The (010) surface of HfMo6O24Tl8 in C2/m, No. 12 was studied in r²SCAN, where its specific surface energy equals 0.18 J/m².
Within the study of doping limits (r²SCAN, against HSE06's band edges), In2N4SnZn in I-42m, No. 121 is found to have a p-type doping limit relative to the valence band maximum of 1.36 eV and an n-type doping limit below the CBM of -1.16 eV.
Within G₀W₀@r²SCAN, CaTi2O5 in Pmmn is found to have a calculated G₀W₀ quasiparticle band gap of 5.54 eV.
Within MS2, ReSi10W4 in I4/m, No. 87 is found to have a magnetic moment per atom of 0.00 μB/atom.
An interstitial H atom (H_i) in AlCu4Ga3Te8 in C2, No. 5 was studied in the study of a defect (r²SCAN+rVV10, against HSE06's band edges), where its defect formation enthalpy at mid-gap E_F under the growth conditions most favourable to the defect equals 1.81 eV.
Within the study of a defect in DD-RSH-CAM (with r²SCAN's lattice and size correction), substitutional N on the O site (N_O) in Al6Cu7GaO14 in R-3, No. 148 is found to have an E_A − E_VBM of the defect (DD-RSH-CAM) of 1.81 eV and a DD-RSH-CAM energy separation between the deepest defect level and the nearer of the VBM and CBM of 1.81 eV.
Within r²SCAN, YZrN2 in R-3m is found to have a γ (most stable face and termination) of 1.37 J/m² and an electron work function for the energetically most favorable surface orientation and termination of 1.75 eV.
Within r²SCAN, the (110) surface of Se2Si in I-43m, No. 217 is found to have an E_vac − E_VBM of 6.20 eV.
Within r²SCAN, the (11-22) surface of AlGe3Ni5 in P6_3/mcm, No. 193 (NSP calculation) is found to have an E_vac − E_F of 4.69 eV.
Within r²SCAN, initial state alone, B4AsP3 in Pmn21 (element: P) is found to have an average P 2p3/2 binding energy in the initial-state approximation of 128.63 eV and an initial-state ΔE_B of P 2p3/2 (max − min over sites) of 0.06 eV.
Al2CoNi in Fm-3m, No. 225 was studied in r²SCAN with the RPA's correction, where its RPA-corrected mean E_vac for a set of vacancies equals 1.22 eV.
Ir8K24O33 in Fmm2, No. 42 was studied in r²SCAN, where its E_f equals -1.37 eV/atom.
The (107) surface of NbRe2Ta2 in I4/mmm, No. 139 was studied in r²SCAN, where its E_vac − E_F equals 4.41 eV.
Within an optimally tuned hybrid (PBE-based, with a spin-orbit correction), chalcopyrite BCuSe2 is found to have an offset of the lowest direct gap above the band gap, calculated with the optimally tuned hybrid of 0.00 eV.
chalcopyrite CuAlS2 in I-42d was studied in DD-r²SCANH with spin-orbit coupling, where its E_g^dir − E_g (DD-r2SCANH) equals 0.00 eV.
Within r²SCAN, the (10-11) surface of C2NbTa in P6_3/mmc, No. 194 is found to have a specific surface energy of 2.53 J/m².